Crystal  Symmetry  Functional  Calculated VBM–CBM gap [eV]
InRbBr2  #59  HSE06  3.3